{"compound": "elemental silicon-I", "system": "C–vacancy pair (C_Si–V_Si), charge -1, spin 1/2, about Cs symmetry, nucleus: Si with 3 Si at 2.33 to 2.34 Å, with the most spin", "method": "DFT-HSE06", "remark": "the isotropic part lacks core polarization", "²⁹Si principal hyperfine coupling constant (smallest in magnitude) [MHz]": -242, "median-magnitude eigenvalue of A(²⁹Si) [MHz]": -243, "largest-magnitude principal component of A(²⁹Si) [MHz]": -415}
{"compound": "4H-carborundum", "system": "C vacancy, 4H polytype, charge -1, spin 1/2, on the quasi-cubic site of C, about Cs symmetry, nucleus: Si with 3 C at 1.95 to 2.07 Å and 1 Si at 2.55 Å, 2.77 Å from the atom with the most spin", "method": "DFT-HSE06", "remark": "rough, as it's sensitive to the k-mesh; the isotropic part lacks core polarization", "²⁹Si principal hyperfine coupling constant (smallest in magnitude) [MHz]": 9.82, "median-magnitude eigenvalue of A(²⁹Si) [MHz]": 19.3, "largest-magnitude principal component of A(²⁹Si) [MHz]": 21.2}
{"compound": "disilicon dinitride oxide", "space_group": "Cmc21", "system": "C–vacancy complex (C_N–V_O), charge +2, spin 1/2, about C1 symmetry, nucleus: Si with 1 O at 1.62 Å, 2 N at 1.71 to 1.75 Å and 1 C at 1.80 Å, 1.8 Å from the atom with the most spin", "method": "DFT-HSE06", "remark": "the isotropic part lacks core polarization", "²⁹Si principal hyperfine coupling constant (smallest in magnitude) [MHz]": 36.1, "median-magnitude eigenvalue of A(²⁹Si) [MHz]": 38.8, "largest-magnitude principal component of A(²⁹Si) [MHz]": 40.7}
{"compound": "β-trisilicon tetranitride", "system": "Ti–H complex (Ti_Si–H_i), charge 0, spin 1/2, about Cs symmetry, nucleus: Si with 4 N at 1.67 to 1.75 Å, 3.02 Å from the atom with the most spin, mean of 2 alike", "method": "DFT-HSE06", "remark": "the isotropic part lacks core polarization", "²⁹Si principal hyperfine coupling constant (smallest in magnitude) [MHz]": -12.8, "median-magnitude eigenvalue of A(²⁹Si) [MHz]": -13.3, "largest-magnitude principal component of A(²⁹Si) [MHz]": -16.8}
{"compound": "α-quartz SiO2", "space_group": "P3221", "system": "Ga on Si's site, charge 0, spin 1/2, about C1 symmetry, nucleus: Si with 4 O at 1.60 to 1.63 Å, 3.53 Å from the atom with the most spin", "method": "DFT-HSE06", "remark": "HSE06, which gave the structure, may spread the hole too far; the isotropic part lacks core polarization", "²⁹Si principal hyperfine coupling constant (smallest in magnitude) [MHz]": 1.89, "median-magnitude eigenvalue of A(²⁹Si) [MHz]": 3.07, "largest-magnitude principal component of A(²⁹Si) [MHz]": 3.21}
{"compound": "zinc-blende SiGe", "space_group": "F-43m", "system": "vacancy of Ge next to a vacancy of Si, an ordered alloy, charge +1, spin 1/2, about Cs symmetry, nucleus: Si with 4 Ge at 2.39 to 2.42 Å, 3.94 Å from the atom with the most spin, mean of 2 alike", "method": "DFT-HSE06", "remark": "the isotropic part lacks core polarization", "²⁹Si principal hyperfine coupling constant (smallest in magnitude) [MHz]": -18.6, "median-magnitude eigenvalue of A(²⁹Si) [MHz]": -19.3, "largest-magnitude principal component of A(²⁹Si) [MHz]": -28.6}
{"compound": "zircon-type hafnium orthosilicate", "system": "P incorporated on the Si sublattice, charge 0, spin 1/2, about C2 symmetry, nucleus: Si with 4 O at 1.62 to 1.63 Å, 5.5 Å from the atom with the most spin, mean of 2 alike", "method": "DFT-HSE06", "remark": "this charge is never the stable one; the isotropic part lacks core polarization", "²⁹Si principal hyperfine coupling constant (smallest in magnitude) [MHz]": -1.31, "median-magnitude eigenvalue of A(²⁹Si) [MHz]": -1.39, "largest-magnitude principal component of A(²⁹Si) [MHz]": -1.95}
{"compound": "wurtzite gallium(III) nitride", "system": "Si–vacancy complex (Si_Ga–V_Ga), charge -1, spin 1/2, about C1 symmetry, nucleus: Si with 4 N at 1.69 to 1.81 Å, part of the defect, 5.15 Å from the atom with the most spin", "method": "DFT-HSE06", "remark": "the isotropic part lacks core polarization", "²⁹Si principal hyperfine coupling constant (smallest in magnitude) [MHz]": -0.07, "median-magnitude eigenvalue of A(²⁹Si) [MHz]": -0.13, "largest-magnitude principal component of A(²⁹Si) [MHz]": -0.47}